Simulation summary

Within r2SCAN+rVV10, Ga-doped antipolar orthorhombic Pbca Hf$_{0.5}$Zr$_{0.5}$O$_2$ with 6.25% Ga on the cation sites and 1.56% charge-compensating O vacancies on the O sites (coherent with the (111) plane of the polar phase at -2% biaxial strain, in its own most stable orientation, one SQS supercell (Hf$_{15}$Zr$_{15}$Ga$_2$O$_{63}$)) is found to have a mean q$_B$(Ga) of 2.01 e, a mean q$_B$(Hf) of 2.72 e, a mean q$_B$(Zr) of 2.68 e and a mean q$_B$(O) of -1.35 e.